First-principles data

According to r2SCAN+D3(BJ), α-arsenic telluride (C2/m) has a minimum first-shell distance around Te of 2.642 Å and a maximum distance from Te to its first-shell neighbors of 3.267 Å.

At the HSE06 level, CdHgZn2Te4 (Pm) shows a minimum first-shell distance around Te of 2.664 Å and a maximum distance from Te to its first-shell neighbors of 2.831 Å.

According to r2SCAN+D3(BJ), ordered WSe1.25Te0.75 (Cm) has a minimum first-shell distance around Te of 2.711 Å and a maximum distance from Te to its first-shell neighbors of 2.720 Å.